First-principles data

[optB88-vdW//rev-vdW-DF2] SiH2F2 adsorbed on Mo/Si-terminated tetragonal MoSi2(110) (remark: the same calculation in rev-vdW-DF2 missed its lab check): ΔE_ads (negative for stable adsorption) = -1.14 eV, formation energy referenced to gas-phase HF, SiH4 and H2 = -3.72 eV
[HSE06 hybrid DFT] hexagonal GaN, Pt replacing Ga (Pt_Ga), most favourable atomic arrangement for each defect charge (remark: not checked against measurements): CTL (0/-1) referenced to the valence band edge, cell volume changed hydrostatically by -1.5% = 2.410 eV, CTL (0/-1) referenced to the valence band edge, cell volume changed hydrostatically by +1.5% = 2.390 eV, (0/-1) charge transition level above the VBM at -2% biaxial strain in the (001) plane = 2.202 eV, (0/-1) charge transition level above the VBM at +2% biaxial strain in the (001) plane = 2.410 eV, (0/-1) charge transition level above the VBM at -1% strain under uniaxial stress along [100], most favorable defect orientation = 2.332 eV, (0/-1) charge transition level above the VBM at +1% strain under uniaxial stress along [100], most favorable defect orientation = 2.392 eV
[r²SCAN+rVV10] ordered In0.75Al0.25As (P-43m), W replacing Al (W_Al), alloy with ordered site occupancies: Q_Bader(W), q = +2 = 1.07 e, Q_Bader(W), q = +1 = 1.01 e
[HSE06-D3(BJ)//r²SCAN+rVV10] amorphous MoO3 slab with a surface OH density of 4.1 per nm², modeling the native oxide on molybdenum, full inhibitor layer of pyridine (bound by pyridine → C5H4N* + H*), 2.0 molecules per nm² in a 1.46 nm² surface cell (remark: r2SCAN+rVV10 missed its lab check on layers' densities and losses; its electronic state is in doubt; not fully relaxed; one more molecule would fit; one patch of a glass that a learned potential made; sensitive to the site; some protons have moved; this layer may not form): mean energy of reaction per molecule = -1.77 eV, ΔE_rxn for re-adsorbing the most weakly bound molecule = -1.81 eV
[r2SCAN meta-GGA] ordered Hf0.5Zr0.5O2 (Pc), Au replacing Hf (Au_Hf), polar orthorhombic phase, Hf and Zr in alternate (001) planes, charge -3, atom: O with 1 Au at 2.02 Å, 2 Zr at 2.05 to 2.50 Å, 1 Hf at 2.19 Å and 2 O at 2.44 to 2.48 Å, 2.0 Å from the defect: net Bader charge on O in the ground state = -1.20 e, shift in the QTAIM atomic charge of O from its value in the defect-free crystal = 0.12 e
[B2GP-PLYP-D3(BJ)//ωB97X-D3(BJ)] reaction Ni(CO)(PF3)(g) + e⁻ → Ni(CO)(g) + PF3⁺(g) + 2e⁻ (remark: not checked against measurements): reaction threshold energy from thermochemistry at 0 K = 13.02 eV
[scalar-relativistic ωB97M-V] isolated neutral Na–Ba atom pair, lowest-energy state found, with respect to the isolated atoms (remark: not checked against measurements): pair interaction energy at an interatomic distance of 3 Å = 0.314 eV, pair interaction energy at an interatomic distance of 3.25 Å = -0.004 eV, pair interaction energy at an interatomic distance of 3.5 Å = -0.160 eV
[r²SCAN + Boltzmann transport with a constant mean free path] NaZn4Sb3 (P6_3/mmc), structure optimized with r2SCAN (remark: this method missed its lab check; its Fermi surface is small, so slight doping could change this greatly; it has a gap, or nearly one, in some functional, so may be no metal; the mean Hall coefficient's sign depends on the scattering that is assumed; may not be converged; so anisotropic that a polycrystal's value can lie far from the mean): normal Hall coefficient at 295 K (low field along a, negative for n-type conduction) = 222 ×10⁻¹⁰ m³/C, normal Hall coefficient at 295 K in a weak magnetic field parallel to c (negative for n-type conduction) = 95.9 ×10⁻¹⁰ m³/C, ordinary RH at 295 K (low-field limit, directional average, negative if electron-like) = 180 ×10⁻¹⁰ m³/C
[transition-state theory on HSE06-D3(BJ)//r²SCAN+rVV10] non-crystalline SiO2 with 4.1 surface OH groups per square nanometer, bis(acetylacetonato)dicarbonylruthenium adsorbed on a full inhibitor layer of (dimethylamino)trimethylsilane (bound by SiMe3(NMe2) + H* → SiC3H9* + C2H7N; 2.8 per nm²), at a gas pressure of 10 Pa, in a 1.45 nm² simulation cell (remark: not checked against measurements; one patch of a glass that a learned potential made; the slab has a lower form; with estimated vibrations): log10(equilibrium coverage) of the molecularly adsorbed species at 250 °C, as a fraction of sites and with reactions neglected = -7.1
[r²SCAN + Boltzmann transport with a constant relaxation time] Sc4BCl6 (Pbam), r2SCAN structure, axes c < a < b (remark: this method missed its lab check on Hall coefficients for a constant mean free path; so anisotropic that a polycrystal's value can lie far from the mean): normal Hall coefficient at 295 K (low field along a, negative for n-type conduction) = -13.7 ×10⁻¹⁰ m³/C, weak-field ordinary Hall coefficient at 295 K with the magnetic field along the b axis = -13.7 ×10⁻¹⁰ m³/C, normal Hall coefficient at 295 K in a weak magnetic field parallel to c (negative for n-type conduction) = -98.7 ×10⁻¹⁰ m³/C, ordinary RH at 295 K (low-field limit, directional average, negative if electron-like) = -42.1 ×10⁻¹⁰ m³/C
[r²SCAN molecular dynamics] clean W(100), one impact of a neutral 8 eV He atom, normal incidence, impact parameters 1.27 Å to top-layer W and 1.01 Å to W at depth 1.5 Å, slab at 0 K, depth measured from the topmost host atom, positive inward (remark: one trajectory, not a mean): potential energy change at 19.6 fs = 4.37 eV, potential energy change at 24.9 fs = 4.85 eV, potential energy change at 34.2 fs = 2.41 eV, potential energy change at 41.9 fs = 0.98 eV, potential energy change at 49 fs = 0.41 eV, potential energy change at 55.8 fs = 0.25 eV
[HSE06 hybrid DFT] bixbyite In2O3, F interstitial paired with a H interstitial (F_i–H_i), charge +1, spin 1/2, about C1 symmetry, nucleus: In with 6 O at 2.09 to 2.24 Å, 2.24 Å from the atom with the most spin (remark: the defect's images may have set the spin's place; the isotropic part lacks core polarization): principal ¹¹⁵In hyperfine coupling constant of smallest magnitude = -276 MHz, ¹¹⁵In A-tensor principal component (middle in magnitude) = -287 MHz, ¹¹⁵In HFC tensor principal value of greatest magnitude = -299 MHz